Calculated properties

Within r2SCAN meta-GGA, a Zn atom (bonded to 5 O; 3.89 Å from the defect) at an O vacancy holding two H (charge 0; as two H on metals; the missing O was bonded to 3 Zn; nearest metals Zn at 1.6 Å, Zn at 2.1 Å, Zn at 2.3 Å, Zn at 3.1 Å and In at 3.7 Å) in amorphous InGaZnO4 (cooled at 270 K/ps) (remark: not checked against measurements; a learned potential made the glass; with the core hole its sign may differ) is found to have an initial-state contribution to the Zn 1s binding energy shift from the average over Zn atoms in the defect-free film of -0.16 eV and an initial-state Zn 1s core-level binding energy shift relative to the same atom in the defect-free structure of -0.10 eV.